First-principles data

compound, case, functional, remark, result
SiMe3Cl adsorbed on β-Si3N4(0001) with 6.0 NH2 and 6.0 NH per nm², "coverage 0.67 per nm², intact", r2SCAN+rVV10, not checked against measurements, ΔE_ads (negative means binding) -0.44 eV
Ge_Pt defect 1.0 Å beneath the Si-terminated (011) surface of PtSi, "indexed with b < a < c, Ge off-site after relaxation", r2SCAN+rVV10 on rescaled rev-vdW-DF2 geometries, the same calculation in rev-vdW-DF2 missed its lab check on pure metals, formation energy of substitutional Ge on the Pt site (referenced to the elemental solids) 1.94 eV; segregation energy relative to the equivalent site 4.0 Å below the surface (negative if this site is favored) -1.56 eV
CCHCHCHC adsorbed on the Si-terminated (10-11) surface of hexagonal MoSi2, -, rev-vdW-DF2, this method missed its lab check, formation energy ΔE_f with respect to gaseous CH4 and H2 5.71 eV
the reaction Ta(CH3OH)(CH3O)2(NH)* → Ta(CH3O)2(NH)* + CH3OH* on N-terminated ε-TaN(10-11), -, r2SCAN+rVV10//rev-vdW-DF2, this method puts whole depositions too far uphill, "reaction energy relative to isolated adsorbed species, without coadsorbate interactions -0.72 eV"
gas-phase dissociative electron attachment e⁻ + LaCl2(SMe) → LaCl2 + SMe⁻, -, ωB97M-V//ωB97X-D3(BJ), not checked against measurements, 0 K thermochemical limit for the reaction 2.00 eV
(001)-oriented polar orthorhombic Hf0.5Zr0.5O2 (space group Pca2_1) between short-circuited titanium-terminated TiN(111) electrodes, "8 cation planes thick, ordered alloy, rock-salt TiN strained to fit the film, abrupt single-domain model, polarization counted from cubic fluorite, with 1 O added for each outermost cation at its top interface, at the top electrode", RPBE on r2SCAN+rVV10 geometries, "the same calculation in r2SCAN+rVV10 missed its lab check; a band edge is near the Fermi level in r2SCAN+rVV10, so carriers may spill into the film; includes any change in the interface's bonding", Δφ_Bn on switching P from pointing toward the electrode to pointing away from it 1.06 eV
reaction [SeO2(OH)]⁻(aq) ⇌ [SeO3]²⁻(aq) + H⁺(aq), -, ωB97M-V/SMD//B3LYP-D4 with 12 explicit outer waters, this method missed its lab check; the method's mean absolute error on like measurements is 1.6 log units, acid dissociation constant (pKa) at 25 °C 8.5; standard Gibbs free energy of reaction at 25 °C 48.3 kJ/mol
isolated neutral Rb–Pd atom pair, "unrestricted formalism, lowest electronic state obtained", scalar-relativistic r2SCAN, -, expectation value of the total spin-squared operator S² at r = 1.3 Å 0.75; expectation value of the total spin-squared operator S² at r = 1.4 Å 0.75; expectation value of the total spin-squared operator S² at r = 1.5 Å 0.75; expectation value of the total spin-squared operator S² at r = 1.6 Å 0.75; expectation value of the total spin-squared operator S² at r = 1.8 Å 0.75; expectation value of the total spin-squared operator S² at r = 2 Å 0.75